Calculated properties

crystal & space group & experimental value & theory & remark & computed E_gap [eV] \\
\hline
ZrTi₂Fe₉ & R3̄m & - & r2SCAN meta-GGA & - & 0.00 \\
Al2GeSe & Pna21 & - & HSE06 hybrid DFT & - & 1.96 \\
microcline (KAlSi₃O₈) & - & - & HSE06 hybrid DFT & - & 6.83 \\
CsTbCdSe₃ & Cmcm & band gap 2.6 eV (single crystal, (001) face) & HSE06 hybrid DFT & 4f levels left out & 3.06 \\